First-principles data

- LaRhIn (P-62m), (10-10) surface, 13.1 Å film: r2SCAN+D3(BJ) work function 2.78 eV
- As2MnSc6, thin film exposing the (10-10) face, ~12 Å thick, indexed on the ordered crystal's axes: HSE03 work function 2.92 eV
- VCoSi (P63mc), (11-20) surface, 5.8 Å film: optB88-vdW work function 4.76 eV
- AgW(110) slab (Cmme, No. 67), film thickness 10.3 Å: r2SCAN work function 4.35 eV
- TaNb2W3 (P4/mmm), (110) surface, 4.5 Å film: HISS+SOC work function 4.66 eV
- Mg2Rh(110) slab (I4/mmm, No. 139), film thickness 11.2 Å: v2-sregTM work function 4.14 eV
- InTi3(110) slab (Fm-3m, No. 225), film thickness 9.3 Å: v2-sregTM (remark: doubtful: the cells may differ in a second way, such as a distortion that only some of them made, so their differences needn't come from the stated change) work function 3.91 eV
- C3Nb2Ta2(11-20) slab (R-3m, No. 166), film thickness 7.8 Å: PBEsol work function 3.86 eV